| Compound | Space group | Theory | Result |
|---|---|---|---|
| LiBaBO3 | P213 | r2SCAN meta-GGA | E_f -2.77 eV/atom |
| NaLiSr4Co16Al12Si4 | P4mm | r2SCAN meta-GGA | E_f -0.46 eV/atom |
| Ra2P2S6 | P-3m1 | G0W0@r2SCAN | calculated electronic energy gap Eg in the G0W0 approximation 3.62 eV |
| Al3Ba6IrLa2O15 | No. 36 | r2SCAN meta-GGA | magnetization M 0.00 μ_B/atom |
| Ca2H6Ru | No. 225 | r2SCAN+rVV10 | magnetization M 0.00 μ_B/atom |
| CTa2Zr (041) surface | No. 65 | r2SCAN meta-GGA | surface formation energy 2.71 J/m² |
| Hf3Li2Mg2N6 | No. 156 | HSE06 hybrid DFT | calculated direct gap Eg^dir 1.96 eV; calculated energy gap including spin-orbit interaction 0.91 eV |
| Li7Mg8Zn18Ga7O40 | P1 | r2SCAN meta-GGA | cell volume per atom 11.5 Å3/atom |